Computed values

transition-state theory on rev-vdW-DF2//r²SCAN+rVV10 run on TiN(100) (clean surface), reaction [C2H6N]* + Ru(PhEt)(Et-chd) → [C2H6N]Ru(PhEt)* + Et-chd (Ru(PhEt)(Et-chd) = (1-ethyl-1,4-cyclohexadiene)(ethylbenzene)ruthenium) at a full inhibitor layer of bis(dimethylamino)dimethylsilane (bound by SiMe2(NMe2)2 → SiC4H12N* + C2H6N*; 1.1 per nm²), less one molecule per cell,, 1.78 nm² surface unit cell, gas-phase pressure of 10 Pa (remark: not checked against measurements; from a constrained structure, not a true saddle; its electronic state is in doubt; with estimated vibrations) finished: log10(r_net / s⁻¹) per site at 150 °C, competing reactions neglected = -33.9, log10(r_net / s⁻¹) per site at 250 °C, competing reactions neglected = -27.7, log10(r_net / s⁻¹) per site at 350 °C, competing reactions neglected = -23.4
DFT-HSE06 run on Ga DB (As_2O back-bonded) near Al2O3/In0.5Ga0.5As(001) with cation termination, 0.5 Å into the In0.5Ga0.5As from interface 1, the upper cation-terminated (001) face of In0.5Ga0.5As against Al2O3, total charge 0, reaction: Ga• + H2 → Ga-H + H (remark: one path at one site in one model; the released atom ends up bonded, not free; not checked against measurements) finished: forward barrier height = 0.93 eV
BEEF-vdW on rev-vdW-DF2 geometries run on bare Co(0001), ordered monolayer of the thiol C11H24S (R-SH → RS* + ½ H2, R = undecyl), 3.81 molecules per nm², 1 per cell (remark: not checked against measurements) finished: energy change per molecule on reaction of the gas with the uncoated surface (negative if energy is released) = -1.89 eV, bare-surface work function Φ0 = 5.14 eV
HISS run on interstitial oxygen in amorphous indium zinc oxide (In:Zn = 1:5), at a site where it rests at charge 0 as a peroxide ion, with O bonded to In at 2.16 Å, In at 2.21 Å, and O bonded to Zn at 1.97 Å, Zn at 2.00 Å, Fermi level at the conduction band minimum, against ½O2 (remark: a learned potential made the glass; not checked against measurements, and a related check on crystals missed; a single hole may be bound too weakly; one site in one model; a lower form of another sort isn't counted) finished: formation energy in charge state -1 = -0.41 eV
ωB97X-D3(BJ) run on gaseous HfCp2H2⁻, doublet, anion of: bis(cyclopentadienyl)dihydridohafnium finished: Hf Hirshfeld charge = 0.25 e, sum of Hirshfeld atomic charges over each C5H5 ligand = -0.40 e, Hirshfeld charge on each terminal H atom bonded to the central Hf = -0.23 e, Hirshfeld spin population ρ_spin(Hf) = 0.53, Hirshfeld spin population on each cyclopentadienyl ligand = 0.21, spin population (Hirshfeld) of each terminal hydrogen attached to the central hafnium = 0.02
PBEsol on r²SCAN geometries run on interstitially incorporated Zn in amorphous TiO2, charge state q = +2, arithmetic mean over cells (remark: not checked against measurements; a learned potential made the glass) finished: diffusion barrier for 10 Å of travel starting at the global-minimum site = 1.79 eV
DFT-r2SCAN run on amorphous In-Ga-Zn oxide (In:Ga:Zn = 1:3:6), O atom (bonded to 1 Ga and 3 Zn at 1.88 to 2.16 Å), defect-free, quenched sample 2 (remark: such values missed their lab check; a learned potential made the glass; the sign means little, as η is near 1) finished: nuclear quadrupole coupling constant C_Q of ¹⁷O = -2.08 MHz, EFG tensor asymmetry = 0.94
HSE06 (relaxed in HSE06) run on N on O's site in amorphous In-Zn oxide (In:Zn = 2:1), mean over sites (remark: a learned potential made the glass; not checked against measurements, and a related check on crystals missed) finished: (+/0) thermodynamic transition level below the conduction band edge = 0.11 eV, (0/−) thermodynamic transition level below the conduction band edge = 0.40 eV, (+/−) thermodynamic transition level above the valence band edge = 1.70 eV, (+/0) thermodynamic transition level above the valence band edge = 1.87 eV, (0/−) thermodynamic transition level above the valence band edge = 1.57 eV